First-principles data

Compound; Space group; Theory; Remark; Energy of mixing from WMo2Co2 and WMo2Ru2 in the I4mm structure [meV/atom]
intermetallic W2Mo4Co3Ru; Amm2, orthorhombic; HSE06; doubtful: the cell and its end members may not have kept one structure; -49.42